compound  space group  system  functional  remark  result
CoWP2(11-20) surface  #194  8.2 Å film  HSEsol  -  mean density of states in a window of roughly ±0.2 eV centred on E_F 0.411 states/eV per atom
CaCoSb2  #129  -  vdW-DF  doubtful: it includes the strain energy of another functional's geometry  ΔH_f -0.39 eV per atom